First-principles data

We ran DFT (PBEsol) on monoclinic (P21/c) HfO2 with Tm on 6.25% of the cation sites and compensating vacancies on 1.56% of the O sites (stress-free, one quasi-random Hf30Tm2O63 cell) (remark: not checked against measurements) and found that its min(apc, bpc, cpc) is 5.115 Å, its middle pseudocubic lattice parameter is 5.190 Å and its max(apc, bpc, cpc) is 5.283 Å.

When tetragonal (P42/nmc) HfO2 with Mg on 6.25% of the cation sites and Nb on 12.5% of the cation sites (stress-free, one quasi-random Hf26Nb4Mg2O64 cell) is calculated with DFT (PBEsol) (remark: not checked against measurements; the tetragonal cell is distorted, and is tetragonal only on average), the min(apc, bpc, cpc) is 5.026 Å, the middle pseudocubic lattice parameter is 5.048 Å and the max(apc, bpc, cpc) is 5.171 Å.

When the non-polar orthorhombic Pbcn phase of HfO2 with uncompensated oxygen vacancies on 1.56% of the O sites (lattice-matched to the (001) plane of the polar phase at 0% biaxial strain, in its own lowest-energy orientation, Hf32O63 supercell) is calculated with r2SCAN+rVV10 (remark: not checked against measurements), the min(apc, bpc, cpc) is 5.017 Å, the middle pseudocubic lattice parameter is 5.230 Å and the max(apc, bpc, cpc) is 5.600 Å.

We ran HSE06 hybrid DFT on P42/nmc-phase Hf0.5Zr0.5O2 with 6.25% La and 6.25% Y cation substitution, compensated by vacancies on 3.12% of the O sites (stress-free, Hf14Zr14La2Y2O62 SQS supercell, one configuration) (remark: not checked against measurements; the tetragonal cell is distorted, and is tetragonal only on average) and found that its min(apc, bpc, cpc) is 5.133 Å, its middle pseudocubic lattice parameter is 5.142 Å and its max(apc, bpc, cpc) is 5.171 Å.

We ran DFT (PBEsol) on antipolar Pbca-ZrO2 with 12.5% of the host cations replaced by titanium (0% biaxial strain relative to the polar phase's (111) plane, lowest-energy orientation for this phase, one Zr28Ti4O64 SQS cell) (remark: not checked against measurements) and found that its min(apc, bpc, cpc) is 4.986 Å, its middle pseudocubic lattice parameter is 5.040 Å and its max(apc, bpc, cpc) is 5.225 Å.

We ran r2SCAN meta-GGA on Ti-doped orthorhombic Pbcn Hf0.75Zr0.25O2 with 6.25% of cation sites doped (stress-free, Hf23Zr7Ti2O64 SQS supercell, one configuration) (remark: not checked against measurements) and found that its min(apc, bpc, cpc) is 4.903 Å, its middle pseudocubic lattice parameter is 5.202 Å and its max(apc, bpc, cpc) is 5.719 Å.

We ran r2SCAN+rVV10 on Ca:Hf0.25Zr0.75O2 in the antipolar Pbca phase, 6.25 cation% Ca, with compensating V_O on 3.12% of O sites (stress-free, Zr23Hf7Ca2O62 SQS supercell, one configuration) (remark: not checked against measurements) and found that its min(apc, bpc, cpc) is 5.023 Å, its middle pseudocubic lattice parameter is 5.115 Å and its max(apc, bpc, cpc) is 5.266 Å.

We ran DFT (PBEsol) on monoclinic (P21/c) Hf0.25Zr0.75O2 with Al on 6.25% of the cation sites and compensating vacancies on 1.56% of the O sites (stress-free, one quasi-random Zr23Hf7Al2O63 cell) (remark: not checked against measurements) and found that its min(apc, bpc, cpc) is 5.117 Å, its middle pseudocubic lattice parameter is 5.163 Å and its max(apc, bpc, cpc) is 5.289 Å.